First-principles data

1. GeO6Zn5 (P3m1): GGA-PBE orientationally averaged effective hole mass (harmonic average) 2.996 m_e
2. BaSrTi2O6 (P4/mmm), +1.5% shear strain between [110] and [001]: SevenNet-0 (machine-learned potential) ΔE vs. the undeformed cell -0.276 meV per atom, τ 1.203 GPa
3. TiMo2AlCo8 (P3m1): EAM (force field) bulk modulus B 152 GPa
4. C15 CaPt2 (Fd-3m): PET-OMat-S (machine-learned potential) average volume per atom 19 A^3/atom
5. W2Mg3 (Fmmm): GGA-PBE average volume per atom 18 A^3/atom
6. Al2HfO6Sr (R32): SevenNet-l3i5 (machine-learned potential) (remark: without LO-TO splitting) highest Γ-point phonon frequency 758 1/cm
7. AsIn3P2 (I-4m2), -1.6% (100) biaxial strain: r2SCAN meta-GGA average volume per atom 26 A^3/atom
8. Mg2AsH (P4/mmm): GGA-PBE elastic stiffness constant C33 145.6 GPa, elastic stiffness constant C44 24.51 GPa, Poisson's ratio (Voigt–Reuss–Hill average) 0.226, vL (polycrystal) 5.996 km/s, transverse sound velocity vt of the polycrystalline aggregate 3.567 km/s, elastic Debye temperature θD 458.3 K